Formula; Space group; Theory; Remark; Magnetization M [μB/atom]
trigonal TbHf₁₅Ti₁₆Al₁₆; P3̄m1; DFT (r2SCAN); 4f moments left out; 0.0